the aqueous equilibrium [HfF2(OH)2(H2O)2] + HF ⇌ [HfF3(OH)(H2O)2] + H2O | ωB97M-V/SMD//B3LYP-D4 with 12 explicit outer waters (remark: not checked against measurements, and ωB97M-V/SMD's mean absolute error on binding constants is 1.8 log units) | log K at 25 °C 10.1 | ΔrG° at 25 °C -57.9 kJ mol⁻¹
the gas-phase reaction YCl2I → YCl2 + I | a collision-limit estimate on ωB97M-V//PBE0-D3(BJ) (remark: not checked against measurements) | upper-limit estimate of log10(k∞ / s⁻¹) at T = 200 °C -24.0 | upper-limit estimate of log10(k∞ / s⁻¹) at T = 300 °C -17.0 | upper-limit estimate of log10(k∞ / s⁻¹) at T = 400 °C -12.0
Si(100)-(2×1), with one Cl on each dimer atom versus amorphous SiO2 with 4.1 OH per nm², initial uptake of Si2H6 with no inhibitor, precursor at 10 Pa | transition-state theory on optB88-vdW//r2SCAN+rVV10 (no better than guessing on published processes) (remark: r2SCAN+rVV10 missed its lab check on sticking probabilities; first steps on ideal surfaces, not a film's selectivity; one patch of a glass that a learned potential made; the limits are for a further step that takes 1 s or no time; the slab has a lower form; this approach missed its lab check on selectivity; uptake on Cl-terminated Si is rough) | lower bound of the common logarithm of the Cl-terminated Si to SiO2 uptake-rate ratio at T = 400 °C -8.3 | lower bound of the common logarithm of the Cl-terminated Si to SiO2 uptake-rate ratio at T = 500 °C -7.0 | lower bound of the common logarithm of the Cl-terminated Si to SiO2 uptake-rate ratio at T = 600 °C -6.1 | upper limit of the log10 uptake rate ratio, Cl-terminated Si vs. SiO2, at 400 °C -2.0 | upper limit of the log10 uptake rate ratio, Cl-terminated Si vs. SiO2, at 500 °C -1.6 | upper limit of the log10 uptake rate ratio, Cl-terminated Si vs. SiO2, at 600 °C -1.3
clean TiN(100), reaction Mo(PhEt)2 → Mo(PhEt)* + PhEt* (Mo(PhEt)2 = bis(ethylbenzene)molybdenum) at a full inhibitor layer of butylphosphonic acid (bound by BuPO3H2 → PC4H10O3* + ½ H2; 5.6 per nm²), 1.78 nm² cell, gas at 10 Pa | transition-state theory on optB88-vdW//r2SCAN+rVV10 (remark: not checked against measurements; a surface atom is drawn up, over an unknown barrier; from a constrained structure, not a true saddle; its electronic state is in doubt; the inhibitors move aside, over an unknown barrier; with estimated vibrations) | base-10 logarithm of the unimolecular rate constant from the adsorbed state in s⁻¹ at 250 °C -92.1
α-cristobalite SiO2(101) with 4.9 single silanols per nm², O atom (in C7H12HfNO; bonded to H and Hf; accepting an H bond from O, donating an H bond to O) of the adsorbed product of the step O-Hf(C5H5)(NMe2)2* + H2O → O-Hf(C5H5)(NMe2)(OH)* + HNMe2 (earlier: HfCp(NMe2)3 binds at O-H and loses NMe2 as HNMe2), coverage 0.61 per nm² | PBEsol ΔSCF on r2SCAN+rVV10 geometries (remark: its lab check passed, but had no case like this; the product may have lower forms) | O 1s binding energy (referenced to the vacuum level of the adsorbate-free surface, calibrated to one measured line) 537.33 eV | O 1s core-level shift with respect to the substrate line -0.61 eV
amorphous InGaZnO4 of low density (5.53 g/cm³), O atom (neighbours Ga at 1.84 Å (which has 4 O), Ga at 1.87 Å (4 O), In at 2.18 Å (6 O)), defect-free, quenched sample 4 | r2SCAN ΔSCF (remark: not checked against measurements; a learned potential made the glass) | oxygen 1s core-level binding energy minus its mean value in the film without defects 0.27 eV
aqueous [Cu(C2O4)(H2O)]⁻, distorted T-shaped, singlet, ligand bound by 2 carboxyl O; ligand, in any protonation state: oxalate | B3LYP-D4/C-PCM with no outer waters | O-H bond distance (most positive H) 0.972 angstrom | ZPE 130.4 kJ mol⁻¹ | number of atoms directly bonded to the copper atom 3
amorphous In-Ga-Zn oxide (In:Ga:Zn = 5:1:3), O atom (bonded to 4 In; 3.90 Å from the defect) at an O vacancy (charge 0; the missing O was bonded to 4 In; nearest metals In at 1.8 Å, In at 2.2 Å, In at 2.3 Å, In at 2.5 Å and In at 3.7 Å) | HSE06 on r2SCAN geometries (remark: such values missed their lab check; a learned potential made the glass) | ¹⁷O NMR quadrupolar coupling parameter C_Q 2.32 MHz